compound	symmetry	system	theory	remark	Sr 3d binding energy shift with respect to the pristine bulk [eV]	initial-state Sr 3d binding-energy shift with respect to the pristine crystal [eV]	core-hole screening component of the strontium 3d XPS chemical shift vs. the defect-free crystal [eV]
tetragonal SrTiO3	I4/mcm	Y on Ti's site, charge -1, atom: Sr with 12 O at 2.60 to 2.99 Å, 3.4 Å from the defect	r2SCAN ΔSCF	such values missed their lab check, which had only other elements	0.12	0.14	-0.02